Calculated properties

We ran DFT-HSE06 on Na2PtS2 (Immm) (+1.6% uniaxial strain along [010], other dimensions held) and found that its calculated band gap is 1.82 eV.
We ran vdW-DF-cx on Hf1 Pt1 Te4 (C2/m, no. 12) and found that its ΔHf is -0.46 eV per atom.
We ran PET-MAD-S 1.6 (machine-learned potential) on Zr2GaC (P63/mmc) and found that its lowest ω_opt(Γ) (< 0 if imaginary) is 67.39 cm⁻¹.
When TaVPd (P4mm) (at 3 GPa) is calculated with DFT-PBEsol, the near-Fermi-level density of states (DOS, window half-width ≈ 0.2 eV) is 0.889 states/eV per atom.
When Ga1 In7 S4 Se4 (P3m1, no. 156) is calculated with rev-vdW-DF2, the me* is 0.11 m_0.
We ran PET-OMat-S (machine-learned potential) on Nb4 Rh5 V1 (P4/mmm, no. 123) (remark: without LO-TO splitting) and found that its maximum zone-center phonon frequency (no LO-TO splitting) is 254 cm⁻¹.
We ran DFT-PBEsol on Al1 Cu4 Ni2 (R3m, no. 160) and found that its average volume per atom is 11.5 A^3/atom.
When Au1 Br2 Li1 (R-3m, no. 166) is calculated with r²SCAN50, the calculated minimum vertical band gap is 7.031 eV.
When Ba2 Pb1 Te3 (P-3m1, no. 164) (-1% biaxial strain in the (0001) plane) is calculated with DFT-PBEsol, the average volume per atom is 38.6 A^3/atom.
We ran PET-MAD-S 1.6 (machine-learned potential) on C2 Ge3 Pb1 Si14 (Pm, no. 6) (+1% biaxial strain in the (100) plane) and found that its total energy per atom referenced to zero strain is 2.509 meV atom⁻¹ and its mean in-plane stress (negative in compression) is 1.925 GPa.
We ran DFT-r2SCAN on Pd6Cu (C2/m) and found that its near-Fermi-level density of states (DOS, window half-width ≈ 0.2 eV) is 1.498 states/eV per atom.
We ran DFT-PBEsol on Ba1 Cu2 O2 (I4₁/amd, no. 141) (+3% biaxial strain in the (001) plane) and found that its calculated minimum vertical band gap is 1.019 eV.
We ran SevenNet-l3i5 (machine-learned potential) on FeCoNi2 (Pmmm) and found that its average volume per atom is 11.0 A^3/atom.
We ran DFT-r2SCAN on V5IrSi2 (P-4m2) and found that its average volume per atom is 12.8 A^3/atom.
When Ca5 In1 (C2/m, no. 12) is calculated with PET-OMat-S (machine-learned potential), the average volume per atom is 37.7 A^3/atom.
When Br1 O2 U1 (Cmcm, no. 63) (+2.4% uniaxial strain along [100], other dimensions held) is calculated with LDA+U+SOC, the magnetic moment is 0.03 Bohr magnetons per atom.
We ran vdW-DF-cx on Hf2 Se10 Sn2 Zr1 (P-3m1, no. 164) (remark: doubtful: it includes the strain energy of another functional's geometry) and found that its ΔHf is -0.99 eV per atom.
We ran DFT-PBEsol on Ga3Al2P4As (R3m) and found that its me* is 0.35 m_0.
When MgGaSbS (R3m) is calculated with PET-OMat-S (machine-learned potential), the c44 is 16.55 GPa, the Poisson's ratio (Voigt–Reuss–Hill average) is 0.296, the longitudinal sound speed in the polycrystalline material is 4.446 km s⁻¹, the transverse wave speed cT in a polycrystalline solid is 2.394 km s⁻¹ and the Debye temperature (elastic) is 265.6 K.
We ran rev-vdW-DF2 on Cl6 N1 O2 P1 (C2/m, no. 12) (remark: doubtful) and found that its directional harmonic mean hole mass ⟨1/mh*⟩⁻¹ is 2.478 m_0.
We ran DFT-PBEsol on As1 Bi2 P1 Sc4 (P2/m, no. 10) (-1% biaxial strain in the (010) plane) and found that its near-Fermi-level density of states (DOS, window half-width ≈ 0.2 eV) is 0.344 states/eV per atom, its total energy per atom referenced to zero strain is 1.820 meV atom⁻¹ and its mean in-plane stress (negative in compression) is -1.341 GPa.
When C1 K1 N1 (Cc, no. 9) (at 1.5 GPa) is calculated with DD-PBE0, the calculated band gap is 9.55 eV.
When 1T-TiS2 (P-3m1) (+3% shear strain between [1-100] and [11-20]) is calculated with rev-vdW-DF2, the near-Fermi-level density of states (DOS, window half-width ≈ 0.2 eV) is 0.181 states/eV per atom, the ⟨vF⟩ is 2.971 10⁵ m/s, the total energy per atom referenced to zero strain is 2.964 meV atom⁻¹ and the stress in shear is 1.710 GPa.
We ran PET-OMat-S (machine-learned potential) on In1 Mg2 N1 (R-3m, no. 166) and found that its bulk modulus B is 62 GPa.
We ran DFT-HSE06 on Al5 Ga3 Rh8 (R3, no. 146) (remark: doubtful: it includes the strain energy of another functional's geometry) and found that its relative energy vs. the P1 ordering with 58% heteroatomic pairs is -0.862 meV atom⁻¹.
When Mo1 Se1 Ta1 Te3 (P3m1, no. 156) is calculated with SOGGA (remark: doubtful: it includes the strain energy of another functional's geometry), the ΔHf is -0.39 eV per atom.
We ran DFT-HSE06 on MgAuSb (F-43m) (+2% biaxial strain in the (001) plane) and found that its calculated band gap is 0.00 eV.
We ran DFT-r2SCAN on Pt5 Ru3 (Cmmm, no. 65) and found that its ρ is 18.13 g/cc, its average nearest-neighbor distance is 2.713 angstrom, its lattice parameter a is 7.754 angstrom, its length of lattice vector b is 7.812 angstrom, its lattice parameter c is 3.866 angstrom and its mean bond length between the Pt site and its 12 nearest neighbours is 2.750 angstrom.
We ran HLE17 on Na1 O2 Tb1 (R-3m, no. 166) and found that its maximum local spin moment is 5.600 μ_B.
We ran PET-OMat-S (machine-learned potential) on Lu1 O4 W1 (C2/c, no. 15) and found that its Voigt–Reuss–Hill shear modulus is 74.68 GPa, its Young's modulus E in the Hill approximation is 193.7 GPa, its Poisson's ratio (Voigt–Reuss–Hill average) is 0.297, its longitudinal sound speed in the polycrystalline material is 5.168 km s⁻¹, its transverse wave speed cT in a polycrystalline solid is 2.776 km s⁻¹ and its Debye temperature (elastic) is 402.2 K.
We ran DFT-PBEsol on Bi2 Sb6 Sn3 (R3m, no. 160) (at 0.5 GPa) and found that its average volume per atom is 29.5 A^3/atom.
When SiO2 (P6322) (-2.4% uniaxial strain along [0001]) is calculated with DFT-PBEsol, the me* is 0.57 m_0. In the lab, SiO2 (amorphous) shows an electron mass of 0.5 m_e (film, tunnelling effective mass, thermally grown thin oxide, Fowler-Nordheim tunnelling).